First-principles data

Crystal	Space group	System	Theory	Remark	Result
Al2GaIn2BAs6	P1	P1 chemical order, 55% hetero-pairs	DFT-r2SCAN	-	density 4.929 g/cm³; mean distance to the nearest neighbour 2.368 Å; lattice constant a 7.996 Å; lattice constant b 8.058 Å; lattice constant c 10.54 Å
HfSrBaS4	Cmmm	under biaxial strain of +0.5% in the (001) plane	DFT-HSE06	-	calculated smallest direct gap 1.546 eV; energy relative to the unstrained cell 0.445 meV/atom; mean in-plane stress, positive in tension 0.528 GPa
VW2S4Se2	P3m1	(0001)-layered antiferromagnetic order	rev-vdW-DF2	-	lattice constant a 3.206 Å; lattice constant c 19.32 Å; density 6.803 g/cm³; mean distance to the nearest neighbour 2.438 Å
In2Cd2AuRh	P4/mmm	-	DFT-r2SCAN	doubtful: the k-mesh, or the interpolation on it, may be too coarse	lattice constant a 4.493 Å; lattice constant c 26.37 Å